Calculated properties

DFT-PBEsol predicts that the band of the rock of CH3 bonded to Hf (the higher in wavenumber of 2 such; one mode per cell) at the reacting site after the step O-H* + Hf(MeCp)2Me(OMe) → O-Hf(MeCp)2Me* + MeOH on α-cristobalite SiO2(101) surface with 4.9 single silanol groups per nm² (1.6 nm² cell) (remark: not checked against measurements; the product may have lower forms; rough, from few k-points) has a per-cell infrared absorption intensity summed over x and y in the surface plane of 21 km/mol.